{"formula": "Ba1 H1 Sn1", "sg": "#63", "xc": "r²SCAN+rVV10", "ρ_calc [g/cm³]": 5.30, "decomposition energy (negative if stable) [meV/atom]": 39, "E_coh per atom [eV/atom]": 3.33, "N(EF) [per eV per atom]": 0.30}